{"compound": "Al(N(CH3)2)Cp adsorbed on Al/Sc-terminated Al3Sc(111)", "method": "rev-vdW-DF2", "max. Al-C bond length (adsorbate) [Å]": 2.22, "longest C-C bond length in the adsorbate [Å]": 1.45}